Calculated properties

With Meep, on r²SCAN with the gap of HSE06, we obtain for chalcopyrite copper gallium ditelluride (gap: HSE06, wavelength: 420, period: 116, width: 35, height: 172) a wire grid polariser extinction ratio (ER) at 420 nm of 22.4 dB and a wire-grid pass-axis transmission (420 nm) of 68 %.